First-principles data

Rb2NaZnF6 [Fm-3m, no. 225] | rMS-RPBEl | formation energy per atom -2.24 eV per atom
SnPbGe4 [Imm2] | GGA-PBEsol | incompressibility 51 GPa